- Ni2In3 (space group P-3m1), zirconium on the indium site (11-fold site), 1 out of 27: SevenNet-l3i5 (machine-learned potential) ΔE_sub -0.37 eV